formula	symmetry	system	method	cell volume per atom [Å3/atom]
VTi2ZrN4	P2/m	-	DFT (PBEsol)	9.8
Ag-Cu-Al compound Ag2Cu2Al	R3m	+0.8% biaxial strain parallel to (0001)	DFT (PBEsol)	14.5